First-principles data

* an extra K atom in amorphous TiSi2O6, charge +1, mean over cells: r²SCAN (remark: not checked against measurements; a learned potential made the glass) energy barrier to migrate 10 Å from the most stable site 1.35 eV
* an extra Cu atom in amorphous Nb2O5, charge +1, mean over cells: HSE06 on r2SCAN geometries (remark: not checked against measurements; a learned potential made the glass) energy barrier to migrate 10 Å from the most stable site 0.82 eV
* interstitial Al atom in phosphosilicate glass with P/Si ratio 1/8, charge state q = 0, arithmetic mean over cells: r²SCAN (remark: not checked against measurements; the glass is a bond-switching model; a saddle is unconfirmed; charge or spin leaves the guest in some cells; a lower path may be missing) energy barrier to migrate 10 Å from the most stable site 6.27 eV
* additional Ru atom in carbon-doped oxide (SiCOH) with one methyl per Si atom, charge state q = 0, arithmetic mean over cells: HSE06 on r2SCAN geometries (remark: not checked against measurements; the glass is a bond-switching model; a saddle is unconfirmed; a lower path may be missing; an electronic state is unsure) energy barrier to migrate 10 Å from the most stable site 3.42 eV